## gallium nitride, defect pair of a Mn-for-Ga substitution and an In-for-Ga substitution, charge 0, spin 2, about Cs symmetry, nucleus: N with 3 Ga at 1.94 Å and 1 Mn at 2.03 Å, 2.03 Å from the atom with the most spin
hybrid DFT (HSE06) results
isotropic ¹⁴N hyperfine coupling a: 3.55 MHz
axial ¹⁴N hyperfine coupling b (A∥ = a + 2b): 0.70 MHz
quadrupole coupling eQVzz/h of ¹⁴N: -1.23 MHz
field-gradient asymmetry η: 0.27
net spin on the atom (in its Voronoi cell): 0.068 electrons
net s spin on the atom (in its PAW sphere): 0.005 electrons

## aluminum nitride, defect pair of an Y-for-Al substitution and a Hf-for-Al substitution, charge -1, spin 1, about Cs symmetry, nucleus: N with 2 Al at 1.80 Å, 1 Hf at 2.12 Å and 1 Y at 2.20 Å, 2.12 Å from the atom with the most spin
r2SCAN on HSE06 geometries results
remark: in a test radical the isotropic part was over 25% off the all-electron value
isotropic ¹⁴N hyperfine coupling a: 1.86 MHz
axial ¹⁴N hyperfine coupling b (A∥ = a + 2b): -1.01 MHz